Computed values

Within r2SCAN+SOC, a neutral ruthenium self-interstitial in hexagonal Y₆RuSb₂ (P6̄2m) (simulation box of 27 atoms) is found to have a density of states within about 0.4 eV of the Fermi level of 0.791 states/eV per atom.
Within r2SCAN, tetragonal Nb₄VRu (P4/mmm) is found to have a lattice constant a of 3.199 Å and a lattice constant c of 9.658 Å.
Within r2SCAN, a cubic Ti₃Ru(110) slab (Fm3̄m) (slab thickness = 8.8 Å) is found to have a density of states within about 0.2 eV of the Fermi level of 0.781 states/eV per atom, a spin polarisation near the Fermi level of 15.02 % and a largest spin moment on one atom of 1.297 μB.
orthorhombic TaMoSe₃Te (Pmm2) was studied in rVV10, where its energy of formation equals -0.52 eV/atom.
hexagonal Y₂Cu₂Te (P6̄m2) was studied in PBEsol, where its energy of formation equals -0.71 eV/atom.
The (100) surface of PtNi8 (I4/mmm) (7.5 Å film) was studied in r2SCAN, where its work function equals 4.21 eV.
Within HSE06, tellurium incorporated on the phosphorus sublattice in NaCl-type indium(III) phosphide (sublattice concentration 1/27) (remark: doubtful) is found to have a density of states within about 0.4 eV of the Fermi level of 0.324 states/eV per atom.
monoclinic CaAu₃Sn₃ (P2₁/m) was studied in r2SCAN, where its energy of formation equals -0.35 eV/atom.
Within rev-vdW-DF2, palladium incorporated on the copper sublattice in monoclinic Pt₂CuS₄ (P2/m) (sublattice concentration 1/4) (remark: doubtful: it includes the strain energy of another functional's geometry) is found to have a substitution energy of 0.57 eV.
Within PBEsol, rhombohedral V₆GaN (R3̄) is found to have a volume of 12.3 Å³/atom.
TaWMo4RuIr (Pmm2) was studied in optB88-vdW (remark: doubtful: it includes the strain energy of another functional's geometry), where its energy of formation equals -0.07 eV/atom.
a tetragonal SrRu₂Ge₂(100) slab (I4/mmm) (slab thickness = 6.4 Å) was studied in r2SCAN, where its work function equals 3.89 eV.
an orthorhombic WCr(001) slab (Imma) (slab thickness = 17.0 Å) was studied in BLYP (remark: doubtful: it includes the strain energy of another functional's geometry), where its surface energy equals 2.46 J/m2.
Within HSE06, titanium incorporated on the scandium sublattice in rhombohedral Sc₆TeO₁₂ (R3̄) (sublattice concentration 1/12) is found to have a substitution energy of 2.20 eV.
Within HSE06, titanium incorporated on the vanadium sublattice in cubic VW (Pm3̄m) (sublattice concentration 1/16) is found to have a substitution energy of 0.69 eV.
monoclinic FeCoPd₂Mn₂Ni₂ (P2/m) was studied in HSE06 (remark: doubtful: it includes the strain energy of another functional's geometry), where its energy of mixing from CoPdMnNi and FePdMnNi in the R-3m structure equals -84.08 meV/atom.
Within MACE-MPA-0 (machine-learned potential), Ti6CBi2 (I4/mmm) (remark: doubtful: it relaxed to a cell whose proportions differ from the given one's by over 8%) is found to have a volume of 16.9 Å³/atom.
Germanium incorporated on the silicon sublattice in tetragonal Y₂Pd₅Si₂ (P4/mmm) (sublattice concentration 1/8) was studied in r2SCAN+SOC, where its density of states within about 0.4 eV of the Fermi level equals 0.327 states/eV per atom.
Within HSEsol, a monoclinic FePt₃Ga(010) slab (C2/c) (slab thickness = 7.2 Å) is found to have a net moment of 0.87 μB/atom.
The neutral phosphorus vacancy (site 2 of 2) in tetragonal KNaMg₂P₂ (P4mm) (simulation box of 24 atoms) was studied in HSE06 (remark: doubtful: a hybrid seldom loses a moment, so this one has probably kept a false state from its start), where its computed widest gap near the Fermi level equals 1.052 eV, its computed gap between filled and empty levels equals 0.000 eV, its net spin moment of the cell equals 0.000 μB and its largest spin moment on one atom equals 0.000 μB.
Within PBEsol, cubic ScHfRhCo (F4̄3m) is found to have a net moment of 0.13 μB/atom.
Within r2SCAN+rVV10+SOC, a tetragonal TaZn₈(110) slab (I4/mmm) (slab thickness = 11.6 Å) (remark: doubtful: it includes the strain energy of another functional's geometry) is found to have a surface energy of 1.29 J/m2.
Within PBEsol, In substituting for Si (site 1 of 6) in SnSi6C4Ge3 (P1) (1 in 18) is found to have a substitution energy of -0.85 eV.
A film with its surfaces parallel to the (001) planes of Au₂Ag₃Zn₆ (approximately 10 Å thick, indexed in the unit cell of the ordered structure) was studied in PBEsol+D3(BJ), where its work function equals 4.59 eV.